Compound	Symmetry	Functional	Average DOS within approximately ±0.2 eV of the Fermi level [states/eV per atom]	Mean Fermi velocity ⟨vF⟩ [10⁵ m/s]	DOS spin polarization near EF [%]	Maximum atom-resolved spin moment [μ_B]
MnBC	P-6m2	PBE	0.310	4.709	-42.28	3.392